Calculated properties

additional rhodium atom in the amorphous HfO2 matrix, charge +3, Fermi level at mid-gap, mean over cells' lowest sites | DD-PBE0 on r2SCAN geometries (remark: not checked against measurements; a learned potential made the glass; the glass settled further in some cells) | E_sol (ref. free Rh atom) -1.86 eV
IrSi (space group Pnma), H interstitial migration, no tunneling, in the slowest direction, along [100] | r2SCAN+rVV10 + harmonic transition-state theory on rescaled r2SCAN geometries and vibrations (remark: not checked against measurements) | log10 diffusivity (m²/s, T = 100 °C) -13.2 | log10 diffusivity (m²/s, T = 400 °C) -10.2 | log10 diffusivity (m²/s, T = 800 °C) -8.8 | apparent activation energy of the diffusion coefficient at 400 °C 0.50 eV | log10 of the diffusion pre-exponential factor D_0 (m²/s) at 400 °C -6.5
breakup of the free negative ion GeCl2I⁻ into GeCl2 and I⁻ fragments | ωB97M-V//ωB97X-D3(BJ) (remark: not checked against measurements) | 0 K dissociation energy 1.57 eV
RuAl (space group Pm-3m), [1-10]-oriented step edge on the (110) face, unreconstructed, one layer high | LDA on rescaled PBEsol geometries (remark: not checked against measurements; not converged with the slab's thickness or the k-mesh; not resolved from the numerical error) | A in the step energy per length β(w) = β_0 + A/w² (w = terrace width) 336 meV Å
monoclinic (P21/c) ZrO2 with Al on 12.5% of the cation sites and compensating vacancies on 3.12% of the O sites, with the dopants filling adjacent cation planes in turn, normal to the polar phase's b axis, stress-free, Zr28Al4O62 cell | DFT-LDA | mean static dielectric constant at fixed strain 18.1 | ε_min^S (static, smallest principal value) 15.9 | intermediate principal static dielectric constant at constant strain 18.7 | largest eigenvalue of the static dielectric tensor at fixed strain 19.8
gaseous W(C5H12N2S)(CO)5 (C5H12N2S has SMILES CN(C)C(=S)N(C)C), from the crystal with space group P21/c, 4 formula units per primitive cell | rev-vdW-DF2 | dipole moment 10.88 D | lowest harmonic vibrational frequency 22 1/cm | average W-C bond distance 2.030 Å | average W-S bond distance 2.593 Å
two-atom system of uncharged He and Co in free space, lowest electronic state found | scalar-relativistic r2SCAN | gap from the lowest to the next electron configuration found with the atoms 2 Å apart 0.01 eV | gap from the lowest to the next electron configuration found with the atoms 2.2 Å apart 0.03 eV | gap from the lowest to the next electron configuration found with the atoms 2.4 Å apart 0.04 eV | gap from the lowest to the next electron configuration found with the atoms 2.6 Å apart 0.05 eV | gap from the lowest to the next electron configuration found with the atoms 2.8 Å apart 0.05 eV
additional sodium atom in the amorphous TeO2 matrix, charge +1, mean over cells | r2SCAN+rVV10 on r2SCAN geometries (remark: not checked against measurements; a learned potential made the glass) | activation barrier for moving 10 Å from the ground-state site 1.22 eV